First-principles data

At the r²SCAN level, the (101) surface of LiCuAl in Imma shows a work function of 3.81 eV.
According to r²SCAN, triclinic Li<sub>4</sub>BeO<sub>3</sub> (lithium beryllium oxide) in P-1 has a ΔH<sub>f</sub> of -2.23 eV atom⁻¹.
According to r²SCAN, rhombohedral Co<sub>5</sub>Ga<sub>2</sub>As<sub>2</sub> (cobalt gallium arsenide) in R-3m has a ΔH<sub>f</sub> of -0.01 eV atom⁻¹.
According to r²SCAN+rVV10, Na2Pd5AlI2Cl2 in I4/mmm has a total magnetic moment per atom of 0.00 μB per atom.
According to r²SCAN, trigonal Au<sub>12</sub>Ti<sub>28</sub>Si<sub>2</sub>C<sub>21</sub> in P-3 has a total magnetic moment per atom of 0.00 μB per atom.
At the r²SCAN+rVV10 level, cubic Rh-In-Bi compound Rh<sub>4</sub>In<sub>3</sub>Bi in Im-3m shows a ΔH<sub>f</sub> of -0.30 eV atom⁻¹.
According to r²SCAN, cubic Nd<sub>2</sub>Ge<sub>2</sub>O<sub>7</sub> (neodymium pyrogermanate) in Fd-3m has a volume of 11.9 Å³ per atom.
At the r²SCAN level, tetragonal Ni-Ag-Al compound NiAg<sub>6</sub>Al<sub>2</sub> in I4/mmm shows a total magnetic moment per atom of 0.00 μB per atom.
At the r²SCAN level, orthorhombic MnAg<sub>5</sub>Sb<sub>2</sub> (manganese silver antimonide) in Pmm2 shows a ΔH<sub>f</sub> of 0.05 eV atom⁻¹.
According to HSE06, orthorhombic K<sub>4</sub>SO<sub>4</sub>Te in Pmc2<sub>1</sub> has a computed band-gap energy of 3.33 eV.
According to r²SCAN+rVV10, orthorhombic K<sub>2</sub>PdSe<sub>2</sub> (potassium palladium selenide) in Cmc2<sub>1</sub> has a total magnetic moment per atom of 0.00 μB per atom.
According to r²SCAN+rVV10, tetragonal NbON (niobium oxynitride) in P4/mmm has a shear elastic modulus of 151 GPa and a Young modulus of 384 GPa.
At the the study of a defect (r²SCAN, against HSE06's band edges) level, interstitial H in CaNb2O6 in Pbcn shows a defect formation energy for a midgap Fermi level, minimized over the allowed atomic chemical potentials of 0.22 eV.
At the HSE06 level, rock-salt calcium selenide in Fm-3m shows a computed smallest direct gap of 4.01 eV. Experimentally, CaSe (Fm-3m) has a smallest direct gap of 4.9 eV (NaCl type, single crystal, 2 K, direct gap at X point).
At the r²SCAN level, a (201) slab of monoclinic V<sub>3</sub>O (vanadium oxide) in C2/m shows a work function of 3.68 eV.
According to r²SCAN+rVV10, orthorhombic Pr<sub>3</sub>Tb<sub>3</sub>Al<sub>2</sub>Br<sub>6</sub> (praseodymium terbium aluminum bromide) in Fmmm has a shear elastic modulus of 32 GPa and a Young modulus of 79 GPa.